When substitutional barium (Ba_C) in diamond (carbon) is calculated with DD-RSH-CAM, the closest barium–carbon distance, charge state -1 is 2.00 angstrom, the distance of the Ba atom from the lattice site, charge -1 is 0.19 angstrom, the closest barium–carbon distance, charge state -2 is 2.08 angstrom and the distance of the Ba atom from the lattice site, charge -2 is 0.04 angstrom.
We ran r2SCAN on barium substituting for silicon (Ba_Si) in 4H-silicon carbide (on the 2a site with 4 C neighbours at a mean 1.88 Å) and found that its closest barium–carbon distance, charge state +1 is 2.37 angstrom, its distance of the Ba atom from the lattice site, charge +1 is 0.03 angstrom, its closest barium–carbon distance, charge state 0 is 2.37 angstrom, its distance of the Ba atom from the lattice site, charge 0 is 0.17 angstrom, its closest barium–carbon distance, charge state -1 is 2.37 angstrom and its distance of the Ba atom from the lattice site, charge -1 is 0.20 angstrom.